First-principles data

Crystal, Symmetry, System, Theory, Remark, Density of states within about 0.4 eV of the Fermi energy [states/eV per atom]
NbWS3Se, P3m1, "substitutional As on the S site (site 3 of 3), dopant: As, 16.7%", PBE+D3(BJ), doubtful, 0.575